When L12 NdPt$_3$ is calculated with DFT (LDA), the total magnetic moment per atom is 0.66 μB per atom.
When Sc12Ga4CN15 in R3m is calculated with DFT-HSE06 (remark: doubtful), the calculated largest E$_g$ near the Fermi energy is 0.562 eV.
We ran DFT-PBE on Sr in Im-3m, cubic and found that its Poisson's ratio (Voigt–Reuss–Hill average) is 0.283. Experiment gives Sr (fcc, Fm-3m) a Poisson's ratio of 0.28 (polycrystal).
When a neutral Ga vacancy in Mn6InGaC2 in Fm-3m (40-atom cell, from the pure elements) is calculated with DFT-PBEsol, the formation energy E$_f$ is 3.14 eV.
We ran CHGNet 0.3.0 (machine-learned potential) on a NiCu(100) slab in C2/m, monoclinic (6.2 Å slab) and found that its surface energy σ is 1.62 J m-2.
We ran DFT-PBE on neutral In$_\text{Ga}$ in rhombohedral Al$_2$GaInO$_6$ in R3, No. 146 (40-atom supercell, elemental reference states) and found that its formation energy E$_f$ is 1.01 eV.
When vanadium substituting for titanium in a sheet of TiSe$_2$ (1-in-12 replacement) is calculated with DFT-PBE, the substitution energy E$_{sub}$ is 1.46 eV.
We ran DFT-r2SCAN on the Sb$_{S}$ defect (site 1 of 3) in CdBe$_3$S$_3$Se in P3m1, trigonal (1-in-12 replacement) and found that its substitution energy E$_{sub}$ is 3.49 eV.
We ran PBE+D3(BJ) on the P$_{Se}$ defect (next to 3 Ta) in TaMoSe$_4$ in P-6m2, hexagonal (1-in-16 replacement) and found that its density of states within about 0.4 eV of the Fermi energy is 0.373 states/eV per atom.
We ran PET-OMat-S (machine-learned potential) on S substituting for Bi in Tl2SbBi in P4/mmm (1 in 8) and found that its substitution energy E$_{sub}$ is 0.24 eV.
We ran WC on Co$_2$Al$_5$ in C2/m, monoclinic (remark: doubtful: it includes the strain energy of another functional's geometry) and found that its enthalpy of formation is -0.30 eV per atom. Measurements on Co2Al5 (ε, P63/mmc) find a formation enthalpy of -294 kJ/mol.
We ran DFT-PBE on the neutral v$_{O}$ defect (site 2 of 2) in SiO$_2$ in Pna2$_1$, orthorhombic (Si-rich limit, 24-atom supercell) and found that its formation energy E$_f$ is 0.91 eV.